DFT results

| Compound | Symmetry | Theory | Thermal expansion along c at 300 K by r2SCAN [10⁻⁶/K] |
|---|---|---|---|
| calcite-type indium orthoborate | R3̄c, #167 | r2SCAN, quasi-harmonic to first order | 12.3 |